1. rhombohedral ScInN₂ (No. 166), -4.5% [0001] uniaxial strain: GGA-PBEsol cell parameter a 3.282 angstrom, length of lattice vector c 14.85 angstrom, theoretical density 6.752 g/cm3, average nearest-neighbour interatomic distance 2.246 angstrom, shortest Sc–neighbor distance in the first coordination shell 2.227 angstrom, distance from Sc to its farthest first-shell neighbor 2.227 angstrom
2. TaWCo3Cu (R3m): DFT-LDA cell parameter a 4.687 angstrom, length of lattice vector c 11.23 angstrom, theoretical density 14.11 g/cm3, average nearest-neighbour interatomic distance 2.431 angstrom, shortest Cu–neighbor distance in the first coordination shell 2.306 angstrom, distance from Cu to its farthest first-shell neighbor 2.314 angstrom